First-principles data

interstitial H near the interface of Si3N4 on the polar faces of GaN, 4.9 Å into the GaN from interface 2, the N face, (000-1), of GaN against Si3N4, bonded to 1 N at charge +1, bonded to 3 Ga at charge -1 by HSE06 (remark: one site in one model; this method missed its lab check) → isotropic 1H hyperfine parameter at the most spin-polarized atom in charge state 0 1189.6 MHz